Computed values

1. RbTlPu2Cl8 (space group P2/m): r2SCAN+rVV10 shifted to the HSE06 gap refractive index n at 30° from [100] (λ = 589 nm) 1.66, b-axis refractive index at 589 nm 1.73, refractive index n for 589 nm light polarised at 29° to the c axis 1.76
2. Zr5C4N (space group Immm): r2SCAN meta-GGA mean imaginary part of the interband dielectric function from 800 to 2500 nm 9.7
3. CaYAuIn (space group P4mm): r2SCAN meta-GGA (remark: metallic, and in good metals electrons carry most of the heat) bulk-to-shear modulus ratio 1.93, longitudinal speed of sound 3.63 km s⁻¹, speed of sound (transverse waves) 2.01 km s⁻¹, mean sound speed 2.24 km s⁻¹, Debye temperature 226 K, minimum lattice thermal conductivity 0.49 W/m·K
4. MgTi4O8 (space group F-43m): r2SCAN+U separation of the two highest valence bands in the VBM spin channel 0.04 eV